When ReFeB2 (Amm2, orthorhombic) is calculated with HSEsol (remark: doubtful), the min. optical phonon freq. at Γ (imag. as negative) is 199.7 cm^-1.
When ordered Hf0.5Zr0.5CoAs (P-4m2, tetragonal) is calculated with PET-OMat-S (machine-learned potential), the min. optical phonon freq. at Γ (imag. as negative) is 119.2 cm^-1.
We ran PET-MAD-S 1.6 (machine-learned potential) on ScCuSi (P6_3/mmc, hexagonal) (biaxially strained by -1.6% in the (0001) plane) and found that its min. optical phonon freq. at Γ (imag. as negative) is -106.8 cm^-1.
We ran DFT-PBEsol on TiCo5 (Cmmm, orthorhombic) (fixed TiIr5 cell) (remark: doubtful) and found that its min. optical phonon freq. at Γ (imag. as negative) is 67.69 cm^-1.